r2SCAN run on trigonal Ba3SnTa2O9 (#164) finished: conduction-band effective mass = 2.40 m0
r2SCAN+rVV10 run on hexagonal PrTbH2Br4 (#187) finished: energy offset between the first and second valence bands = 0.34 eV
HSE06 run on KTlSiTe2S (C2/m) finished: theoretical direct band gap = 2.22 eV, theoretical band gap with SOC = 1.98 eV, theoretical minimum direct band gap with spin-orbit coupling = 2.06 eV
r2SCAN+rVV10 run on C4H6FKN2O6S (P-1) finished: potassium 3p occupation number per atom = 6.0, DOS-weighted average of E − E_VBM over occupied K 3p states = -10.67 eV, carbon 2p occupation number per atom = 2.2, DOS-weighted average of E − E_VBM over occupied C 2p states = -5.87 eV, oxygen 2p occupation number per atom = 4.8, DOS-weighted average of E − E_VBM over occupied O 2p states = -2.69 eV
r2SCAN+U run on rhombohedral Ni2ScSbO6 (#146) finished: N_v at 300 K = 1.5e+21 per cm³, E(VB) − E(VB−1) in the spin channel of the valence-band maximum = 0.00 eV, depth of the opposite-spin valence-band top below the VBM = 0.06 eV
r2SCAN run on rhombohedral Li4HgAs2 (#166) finished: hull distance = 1 meV atom⁻¹, cohesive energy per atom = 2.42 eV/atom, ρ_calc = 4.30 g/cm³, ΔH_f (incl. SOC) = -0.643 eV/atom
r2SCAN+rVV10 run on Ba13Sn8Si6As22 (I-42m) finished: density-of-states mass of conduction electrons = 0.85 m0, conduction-band effective DOS at 300 K = 2e+19 per cm³, gap to the next-higher conduction band = 0.22 eV, valence-band hole effective mass = 2.7 m0, m*_DOS,h = 4.1 m0, N_v at 300 K = 2.1e+20 per cm³
HSE06 run on Mn4FeCo10Ge5 (R-3m) finished: theoretical bandgap = 0.00 eV
r2SCAN+rVV10 shifted to the HSE06 gap run on Al4SnSe7 (Pmn21) finished: static index of refraction (electronic only) = 2.44, ε_∞ = 5.94, real refractive index (589 nm) = 2.59, Δn(λ → ∞) = 0.059, Δn at 589 nm = 0.090, Abbe number = 12
r2SCAN run on monoclinic Y3CoZn (#12) finished: AFM ordering temperature (T_N) = 170 K, mean-field critical temperature = 379 K, Curie–Weiss temperature = 350 K, energy span of the magnon dispersion = 292 meV, maximum magnon propagation speed = 18 km s⁻¹, velocity of the slowest spin waves = 7.6 km s⁻¹
r2SCAN+U run on monoclinic LiY5Mo2O12 (#8) finished: Li–O nearest-neighbor distance = 1.84 Å, Mo–O nearest-neighbor distance = 1.97 Å, Y–O nearest-neighbor distance = 2.20 Å
r2SCAN run on tetragonal LaPdCuSi2 (#119) finished: worst-axis ρ_0λ = 15.3 ×10⁻¹⁶ Ω m²
r2SCAN+U run on monoclinic NaCu(SO4)F (#15) finished: average volume per atom = 11.6 A^3/atom
r2SCAN+rVV10 run on monoclinic Rb3Nb6SBr17 (#15) finished: enthalpy of formation = -1.35 eV/atom
r2SCAN run on tetragonal Pt2RhIn (#123) finished: lightness (L*) = 83, a* = -5, CIE 1976 b* coordinate = 4, C* (CIELAB color) = 7
r2SCAN run on rhombohedral Sr4N2ClF (#166) finished: energy offset between the first and second valence bands = 0.00 eV
r2SCAN run on tetragonal Pd3CuAl4 (#123) finished: interband imaginary permittivity ε″ at 0.5 eV = 55, interband imaginary permittivity ε″ at 0.75 eV = 26, interband imaginary permittivity ε″ at 1 eV = 12, interband imaginary permittivity ε″ at 1.25 eV = 9.5, interband imaginary permittivity ε″ at 1.5 eV = 8.0, interband imaginary permittivity ε″ at 2 eV = 6.5
r2SCAN run on CaMgCu (Cmcm) finished: unscreened Drude plasma energy = 5.45 eV, lowest principal unscreened plasma frequency = 4.54 eV, lowest plasmon energy ħω_pl = 10.72 eV, plasmonic quality factor −ε_1/ε_2 at 633 nm = 1.6, solar absorptance of an opaque sample = 23 %, visible light transmission (VLT) through a 10 nm film = 41 %
r2SCAN+U+rVV10 run on orthorhombic Cs3CoO3 (#63) finished: E(VB) − E(VB−1) in the spin channel of the valence-band maximum = 0.02 eV
r2SCAN run on hexagonal Hf3NiCu2Zn3 (#189) finished: orbital-resolved DOS at E_F for Hf 5d (eV⁻¹ per Hf atom) = 1.25, orbital-resolved DOS at E_F for Ni 3d (eV⁻¹ per Ni atom) = 0.67, orbital-resolved DOS at E_F for Cu 3d (eV⁻¹ per Cu atom) = 0.16, orbital-resolved DOS at E_F for Zn 3d (eV⁻¹ per Zn atom) = 0.017
r2SCAN run on orthorhombic TiPd4Pt3 (#71) finished: C_abs/V of a small sphere in water (400–700 nm) = 10 μm²/μm³, C_abs/V of a small sphere in water (700–1350 nm) = 2.5 μm²/μm³
r2SCAN+rVV10 run on orthorhombic Cd4Te3S (#25) finished: average volume of cadmium atoms by Bader partitioning = 23.5 Å3, average volume of tellurium atoms by Bader partitioning = 43.4 Å3, average volume of sulfur atoms by Bader partitioning = 31.2 Å3
HSE06 run on Rb3AsSe16 (Fd-3) finished: theoretical bandgap = 1.78 eV
r2SCAN run on IrGaGe2 (Cmcm) (remark: metallic, and in good metals electrons carry most of the heat) finished: K/G = 2.14, longitudinal elastic wave velocity (v_l) = 4.71 km s⁻¹, transverse acoustic velocity = 2.53 km s⁻¹, average speed of sound = 2.82 km s⁻¹, T_D = 330 K, glass limit of κ_lat = 0.84 W m-1 K-1
HSE06 run on tetragonal RbTl(SH)2 (#87) finished: theoretical direct band gap = 2.79 eV, theoretical band gap with SOC = 2.54 eV, theoretical minimum direct band gap with spin-orbit coupling = 2.54 eV
r2SCAN+U run on HoCoB5O10 (P21/c) finished: avg. spin mag. moment per Co (own + induced) = 3 μ_B
r2SCAN run on B2 LaZn finished: unscreened Drude plasma energy = 4.76 eV, lowest plasmon energy ħω_pl = 9.92 eV, plasmonic quality factor −ε_1/ε_2 at 633 nm = 0.17, solar absorptance of an opaque sample = 37 %, visible light transmission (VLT) through a 10 nm film = 20 %, mean interband ε″ (800–2500 nm) = 29
r2SCAN run on orthorhombic Y2Pt4Ga5 (#69) finished: Pt–Ga nearest-neighbor distance = 2.50 Å, nearest-neighbour Ga–Ga distance = 2.65 Å, Y–Pt nearest-neighbor distance = 3.05 Å
r2SCAN+rVV10 run on tetragonal CaAg2SiTe4 (#121) finished: energy offset between the first and second valence bands = 0.39 eV
r2SCAN run on B2 CoAl (#221) finished: modulus of elasticity in shear = 137 GPa, elastic modulus (E) = 327 GPa, transverse contraction ratio = 0.19, ρ_calc = 6.27 g/cm³, bulk modulus (K) = 177 GPa, universal anisotropy index A^U = 0.17; vs measured: Young's modulus = 294 GPa (B2), density = 6.14 g/cm³ (B2, from lattice parameters), bulk modulus = 162 GPa (CsCl type)
HSE06 run on NH4LiPO3F (P21/c) finished: theoretical direct band gap = 7.40 eV, theoretical band gap with SOC = 7.40 eV
r2SCAN shifted to the HSE06 gap run on rhombohedral Ac2HfP2N6 (#166) finished: threshold energy for direct absorption of 1 per micrometer = 3.70 eV, theoretical absorption onset relative to the band gap = 0.87 eV, threshold energy for direct absorption of 10 per micrometer = 4.29 eV, direct-transition absorption coefficient α(589 nm) = 0.00 per μm, limiting efficiency of a 0.5-micrometre-thick solar cell based on the direct absorption spectrum = 0.5 %